In experiments on ZnI2 (I41/acd), the band gap is 4.75 eV.
Q: What does rVV10 give for ZnI2 [P42/nmc]?
A: The theoretical minimum direct band gap is 1.937 eV.

Q: What does HSE06@PBE give for a sheet of Mo2STe3 [Pmc21] (2 layers)?
A: The theoretical minimum direct band gap is 1.257 eV.